Computed values

silicon (Si) in Fd-3m, perfect 60° dislocation with an interstitial Fe at its core,, Burgers vector 1/2⟨110⟩, line along ⟨110⟩, glide plane (111), core structure: glide set, with a 5/7 ring and its core atoms paired along the line, one defect per 15.4 Å of line by HSE06 on r2SCAN geometries (remark: the same calculation in r2SCAN missed its lab check) -> binding energy to the dislocation in charge state +1 (positive = attractive) 0.18 eV, binding energy to the dislocation in charge state 0 (positive = attractive) 0.27 eV